Calculated properties

cubic MgO (#225), As-on-O substitution (AsO), net charge -1 e; PBEsol (partly with r²SCAN force constants) + T-matrix (remark: not checked against measurements; the defect's scattering is probably a little low; a weak resonance can come from the cell's size); resonant phonon-scattering frequency: 4.5 THz
4H-SiC (P63mc), Pt on C's site, 4H polytype, quasi-cubic (k) C site, charge +2; PBEsol (partly with r²SCAN force constants) + T-matrix (remark: not checked against measurements; the defect's scattering is probably a little low; a weak resonance can come from the cell's size; from a small supercell, whose images affect the defect strongly); resonant phonon-scattering frequency: 1.8 THz
wurtzite BeO (P63mc), Ga on Be's site, charge +1; HSE06 (partly with r²SCAN force constants) + T-matrix (remark: not checked against measurements; the defect's scattering is probably a little low; a weak resonance can come from the cell's size); resonant phonon-scattering frequency: 5.2 THz
cubic diamond (C), interstitial O (O_i), uncharged; r²SCAN + T-matrix (remark: not checked against measurements; rough, as an atom is too loosely held to be harmonic); resonant phonon-scattering frequency: 3.6 THz
wurtzite AlN (P63mc), Sb on Al's site, charge -2; r²SCAN + T-matrix (remark: not checked against measurements; the defect's scattering is probably a little low; a weak resonance can come from the cell's size); resonant phonon-scattering frequency: 2.4 THz
zinc-blende GeSi (F-43m), La on Ge's site, ordered model, charge -1, La relaxed off the site, like an interstitial beside a vacancy; HSE06 (partly with r²SCAN force constants) + T-matrix (remark: not checked against measurements; from a small supercell, whose images affect the defect strongly; the real, disordered material conducts heat much less well; rough, as an atom is too loosely held to be harmonic); resonant phonon-scattering frequency: 0.95 THz
diamond cubic Si (#227), interstitial B (B_i), net charge +1 e; PBEsol (partly with r²SCAN force constants) + T-matrix (remark: not checked against measurements; from a small supercell, whose images affect the defect strongly); resonant phonon-scattering frequency: 6.5 THz
wurtzite GaN (#186), interstitial Cu (Cu_i), net charge +1 e; HSE06 (partly with r²SCAN force constants) + T-matrix (remark: not checked against measurements; the defect's scattering is probably a little low; a weak resonance can come from the cell's size); resonant phonon-scattering frequency: 2.8 THz
zinc-blende InAs, Sc-on-In substitution (ScIn), uncharged; r²SCAN + T-matrix (remark: not checked against measurements; the host's gap nearly or wholly closes in this functional); resonant phonon-scattering frequency: 2.4 THz
cubic GaAs, Sr-on-Ga substitution (SrGa), charge state -1, Sr relaxed off-center; HSE06 (partly with r²SCAN force constants) + T-matrix (remark: not checked against measurements; the defect's scattering is probably a little low; a weak resonance can come from the cell's size; from a small supercell, whose images affect the defect strongly); resonant phonon-scattering frequency: 1.1 THz
beta-Si3N4 (P63/m), As on N's site, 6h N site, neutral, As relaxed off the site; PBEsol (partly with r²SCAN force constants) + T-matrix (remark: not checked against measurements; this method makes the pure crystal's conductivity far too high); resonant phonon-scattering frequency: 3.2 THz
zinc-blende BP (#216), Al-on-B substitution (AlB), uncharged; PBEsol (partly with r²SCAN force constants) + T-matrix (remark: not checked against measurements); resonant phonon-scattering frequency: 5.5 THz